1. NaFe(TeO₃)₂ [Pbca, No. 61]: r²SCAN+U O 2p orbital occupancy per atom 5.1, occupied O 2p band centre relative to the VBM -2.70 eV
2. V13Pd3 [Amm2]: r2SCAN meta-GGA V 3d orbital occupancy per atom 4.0, V 3d-band center vs. EF (occupied states) -1.60 eV, Pd 4d orbital occupancy per atom 9.1, Pd 4d-band center vs. EF (occupied states) -4.18 eV
3. WMoTeSe2S [P3m1]: r²SCAN+rVV10 Te 5p orbital occupancy per atom 4.1, Te 5p-band center vs. EF (occupied states) -3.46 eV, Se 4p orbital occupancy per atom 4.2, Se 4p-band center vs. EF (occupied states) -3.89 eV, S 3p orbital occupancy per atom 4.3, S 3p-band center vs. EF (occupied states) -4.37 eV
4. InSbF₄ [P2₁/c, No. 14]: r²SCAN+rVV10 In 5s orbital occupancy per atom 1.8, occupied In 5s band centre relative to the VBM -1.49 eV, In 5p orbital occupancy per atom 0.6, occupied In 5p band centre relative to the VBM -3.69 eV, Sb 5s orbital occupancy per atom 1.6, occupied Sb 5s band centre relative to the VBM -6.58 eV
5. Ca3MgAl8 [R3m]: r2SCAN meta-GGA Al 3p orbital occupancy per atom 2.5, Al 3p-band center vs. EF (occupied states) -3.03 eV
6. Nb₂PdAl₃ [P6₃/mmc, No. 194]: r2SCAN meta-GGA Nb 4d orbital occupancy per atom 4.3, Nb 4d-band center vs. EF (occupied states) -1.74 eV, Pd 4d orbital occupancy per atom 9.2, Pd 4d-band center vs. EF (occupied states) -4.19 eV, Al 3p orbital occupancy per atom 2.3, Al 3p-band center vs. EF (occupied states) -3.51 eV
7. C14H14N4O7 [P21]: r²SCAN+rVV10 C 2p orbital occupancy per atom 2.6, occupied C 2p band centre relative to the VBM -5.62 eV, H 1s orbital occupancy per atom 0.6, occupied H 1s band centre relative to the VBM -5.90 eV, O 2p orbital occupancy per atom 4.4, occupied O 2p band centre relative to the VBM -4.09 eV
8. Hf₂Zn₃Ga [Pmm2, No. 25]: r2SCAN meta-GGA Ga 4p orbital occupancy per atom 2.9, Ga 4p-band center vs. EF (occupied states) -3.29 eV
9. BaZnMnF7 [P21/c]: r²SCAN+U Ba 5p orbital occupancy per atom 6.0, occupied Ba 5p band centre relative to the VBM -10.24 eV, Zn 3d orbital occupancy per atom 10, occupied Zn 3d band centre relative to the VBM -3.80 eV, Mn 3d orbital occupancy per atom 4.8, occupied Mn 3d band centre relative to the VBM -3.70 eV
10. FePt₃Cu [C2/c, No. 15]: r2SCAN meta-GGA Fe 3d orbital occupancy per atom 6.4, Fe 3d-band center vs. EF (occupied states) -3.82 eV, Pt 5d orbital occupancy per atom 9.1, Pt 5d-band center vs. EF (occupied states) -3.47 eV, Cu 3d orbital occupancy per atom 9.7, Cu 3d-band center vs. EF (occupied states) -2.59 eV
11. Tl₂Cu₃(AsF₆)F₆ [R3̄m, No. 166]: r²SCAN+U+rVV10 Tl 6s orbital occupancy per atom 1.9, Tl 6s-band center vs. EF (occupied states) -5.14 eV, Tl 6p orbital occupancy per atom 0.4, Tl 6p-band center vs. EF (occupied states) -5.91 eV, Cu 3d orbital occupancy per atom 9.3, Cu 3d-band center vs. EF (occupied states) -3.98 eV
12. rhombohedral BiAlO3 [R3c]: r2SCAN meta-GGA Bi 6s orbital occupancy per atom 1.8, occupied Bi 6s band centre relative to the VBM -8.04 eV, Bi 6p orbital occupancy per atom 1.3, occupied Bi 6p band centre relative to the VBM -3.52 eV, Al 3p orbital occupancy per atom 0.7, occupied Al 3p band centre relative to the VBM -4.45 eV
13. Ta3MoS8 [Cm]: r²SCAN+rVV10 Ta 5d orbital occupancy per atom 3.8, Mo 4d orbital occupancy per atom 5.1, Mo 4d-band center vs. EF (occupied states) -2.89 eV, S 3p orbital occupancy per atom 4.4, S 3p-band center vs. EF (occupied states) -3.20 eV
14. TlPHSe₃ [C2/m, No. 12]: r²SCAN+rVV10 Tl 6s orbital occupancy per atom 2.0, occupied Tl 6s band centre relative to the VBM -4.27 eV, Tl 6p orbital occupancy per atom 0.9, P 3p orbital occupancy per atom 3.0, H 1s orbital occupancy per atom 0.7, occupied H 1s band centre relative to the VBM -5.57 eV
15. SrLaMo₂O₈ [I4̄, No. 82]: r²SCAN+U O 2p orbital occupancy per atom 4.8, occupied O 2p band centre relative to the VBM -4.56 eV
16. CaBi(BF₄)F₆ [P2₁/c, No. 14]: r2SCAN meta-GGA Bi 6s orbital occupancy per atom 0.9, occupied Bi 6s band centre relative to the VBM -7.63 eV, Bi 6p orbital occupancy per atom 0.8, occupied Bi 6p band centre relative to the VBM -3.16 eV, B 2p orbital occupancy per atom 0.8, occupied B 2p band centre relative to the VBM -4.29 eV